DFT results

Calculations on a freestanding sheet of SnGeO₂ with r2SCAN yield an ionization energy of 5.74 eV.
With BLYP, we obtain for a freestanding sheet of Sn₂SSe₃ an ionization energy of 5.89 eV.
With PBE, we obtain for a sheet of SnSSe (remark: doubtful) an ionization energy of 6.41 eV.
Calculations on a sheet of InSbTe2Se with PBE (remark: doubtful) yield an ionization energy of 5.47 eV.
Calculations on a sheet of TiSSe with PBE yield an ionization energy of 6.23 eV.
Calculations on a freestanding sheet of As₂Te₃ with PBE yield an ionization energy of 4.79 eV.
Calculations on a freestanding sheet of HfZrN₂Br₂ (+3% in-plane uniaxial strain perpendicular to the shortest lattice vector) with LDA yield an ionization energy of 6.44 eV.
Calculations on a freestanding sheet of In₂NCl with PBEsol+D3(BJ) yield an ionization energy of 5.58 eV.